formula, space group, system, theory, result
YNiSb, P63/mmc, -, GGA-PBEsol, lowest optical phonon at the zone centre (negative if imaginary) -81.04 cm⁻¹
AlB6N4P3, R3m, -, GGA-PBEsol, elastic constant C33 552.8 GPa; elastic constant C44 100.1 GPa; Poisson's ratio (Hill average) 0.257; longitudinal speed of sound in a polycrystal 10.80 km/s; transverse speed of sound in a polycrystal 6.179 km/s; elastic Debye temperature 982.4 K
AgPN2, I-42d, at 8 GPa, HSE06 hybrid DFT, calculated smallest direct gap 4.378 eV
Cu2Ga, P-3m1, -, HSE06 hybrid DFT, volume 12.9 Å³/atom